Computed values

| compound | symmetry | case | method | remark | log10 of the helium solubility (atoms per host atom) at 100 °C | log10 of the helium solubility (atoms per host atom) at 400 °C | log10 of the helium solubility (atoms per host atom) at 800 °C |
|---|---|---|---|---|---|---|---|
| CoSi2 | Fm-3m | helium interstitial defect, at 1 bar He, assuming no compound formation | PBEsol on rescaled r²SCAN geometries | not checked against measurements | -32.1 | -20.9 | -15.8 |
| Ta | Im-3m | helium interstitial defect, at 1 bar He, assuming no compound formation | r²SCAN+rVV10 on rescaled r²SCAN geometries | not checked against measurements | -51.4 | -30.9 | -21.4 |